copper interstitial in amorphous LaAlO3, charge 0, mean over cells' lowest sites | PBEsol on r²SCAN geometries (remark: not checked against measurements; a learned potential made the glass; charge or spin leaves the guest in some cells) | heat of solution relative to bulk Cu 2.44 eV | solution energy (atomic Cu reference) -1.63 eV
TiCl4 adsorbed on bare rutile TiO2(110), coverage 0.87 per nm², intact | RPA+rSE@PBEsol//r²SCAN+rVV10 (remark: not checked against measurements; depends on the slab's thickness; at best metastable, as a reacted form is lower in r2SCAN+rVV10) | energy of adsorption, negative when adsorption is favorable -0.90 eV